Computed values

MoTiC2 (R3m) by r²SCAN → nearest neighbours (Ti–C) 2.11 Å, nearest neighbours (Mo–C) 2.15 Å
Sr2SmNbO6 (P21/c) by r²SCAN → nearest neighbours (Nb–O) 2.00 Å, nearest neighbours (Sm–O) 2.31 Å, nearest neighbours (Sr–O) 2.50 Å
Al8Cr4Yb (I4/mmm) by r²SCAN → nearest neighbours (Cr–Cr) 2.60 Å, nearest neighbours (Cr–Al) 2.61 Å, nearest neighbours (Yb–Al) 3.13 Å
ErNaO2 (C2/c) by r²SCAN → nearest neighbours (Er–O) 2.25 Å, nearest neighbours (Na–O) 2.37 Å
CdCl2-type NiI2 by r2SCAN+U+rVV10 → nearest neighbours (Ni–I) 2.76 Å
NH3 (P2_13) by r2SCAN+rVV10 → nearest neighbours (N–H) 1.02 Å
MnVF5·2H2O (Imma) by r2SCAN+U → nearest neighbours (O–H) 0.97 Å, nearest neighbours (H–F) 1.84 Å, nearest neighbours (V–F) 1.92 Å, nearest neighbours (Mn–F) 2.14 Å
As2Se3 (P-3m1) by r2SCAN+rVV10 → nearest neighbours (As–Se) 2.62 Å
CuMg2Ba2P3 (P6_3/mmc) by r²SCAN → nearest neighbours (Cu–P) 2.49 Å, nearest neighbours (Mg–P) 2.60 Å, nearest neighbours (Ba–P) 3.27 Å
CaNi2FeP3O12 (Imma) by r2SCAN+U → nearest neighbours (P–O) 1.52 Å, nearest neighbours (Fe–O) 1.95 Å, nearest neighbours (Ni–O) 2.05 Å, nearest neighbours (Ca–O) 2.58 Å
TiLaO2N (I2_12_12_1) by r²SCAN → nearest neighbours (Ti–N) 1.93 Å, nearest neighbours (Ti–O) 1.99 Å, nearest neighbours (La–O) 2.45 Å
HgAg2SiO4 (Fmm2) by r²SCAN → nearest neighbours (Si–O) 1.63 Å, nearest neighbours (Hg–O) 2.13 Å, nearest neighbours (Ag–O) 2.31 Å
FeMgCa2Si4O12 (C2) by r2SCAN+U → nearest neighbours (Si–O) 1.59 Å, nearest neighbours (Mg–O) 2.06 Å, nearest neighbours (Fe–O) 2.08 Å, nearest neighbours (Ca–O) 2.33 Å
Eu2CN2Cl2 (C2/m) by r²SCAN → nearest neighbours (C–N) 1.23 Å, nearest neighbours (Eu–N) 2.58 Å, nearest neighbours (Eu–Cl) 2.98 Å
CuGaI4 (I-4) by r2SCAN+rVV10 → nearest neighbours (Ga–I) 2.58 Å, nearest neighbours (Cu–I) 2.59 Å
CaCrP2O8 (C2/m) by r2SCAN+U → nearest neighbours (P–O) 1.50 Å, nearest neighbours (Cr–O) 1.83 Å, nearest neighbours (Ca–O) 2.37 Å
Ca2P2Se6 (P2_1/c) by r²SCAN → nearest neighbours (P–Se) 2.19 Å, nearest neighbours (Ca–Se) 3.01 Å
CoLi2Cl4 (P2/m) by r2SCAN+U → nearest neighbours (Co–Cl) 2.45 Å, nearest neighbours (Li–Cl) 2.55 Å
SrB2O4 (P2_1/c) by r²SCAN → nearest neighbours (B–O) 1.43 Å, nearest neighbours (Sr–O) 2.51 Å
In3SnO6 (R-3) by r²SCAN → nearest neighbours (Sn–O) 2.09 Å, nearest neighbours (In–O) 2.17 Å
paralaurionite (PbOHCl) by r2SCAN+rVV10 → nearest neighbours (O–H) 0.97 Å, nearest neighbours (Pb–O) 2.39 Å, nearest neighbours (H–Cl) 2.66 Å
MoSrF5 (C2/c) by r2SCAN+U → nearest neighbours (Mo–F) 2.03 Å, nearest neighbours (Sr–F) 2.36 Å
Ag2HgSnS4 (Pmn21) by r2SCAN+rVV10 → nearest neighbours (Sn–S) 2.41 Å, nearest neighbours (Ag–S) 2.51 Å, nearest neighbours (Hg–S) 2.53 Å
FeEu2H6 (Fm-3m) by r²SCAN → nearest neighbours (Fe–H) 1.62 Å, nearest neighbours (Eu–H) 2.58 Å
GeVO4 (Cmmm) by r2SCAN+U → nearest neighbours (Ge–O) 1.87 Å, nearest neighbours (V–O) 1.91 Å
ZnLiN (F-43m) by r²SCAN → nearest neighbours (Li–N) 2.11 Å, nearest neighbours (Zn–N) 2.11 Å
Bi2Cu(SeO3)4 (P21/c) by r²SCAN → nearest neighbours (Se–O) 1.68 Å, nearest neighbours (Cu–O) 1.93 Å, nearest neighbours (Bi–O) 2.24 Å
InBa3B9O18 (P6_3/m) by r²SCAN → nearest neighbours (B–O) 1.32 Å, nearest neighbours (In–O) 2.17 Å, nearest neighbours (Ba–O) 2.70 Å
Ag3SbF12 (P-1) by r²SCAN → nearest neighbours (Sb–F) 1.88 Å, nearest neighbours (Ag–F) 1.93 Å
RhSrGe3 (I4mm) by r²SCAN → nearest neighbours (Rh–Ge) 2.43 Å, nearest neighbours (Sr–Ge) 3.28 Å
Sc4TiN4 (I4/m) by r²SCAN → nearest neighbours (Sc–N) 2.13 Å, nearest neighbours (Ti–N) 2.14 Å
Zn2In2O5 (R3m) by r²SCAN → nearest neighbours (Zn–O) 1.95 Å, nearest neighbours (In–O) 1.98 Å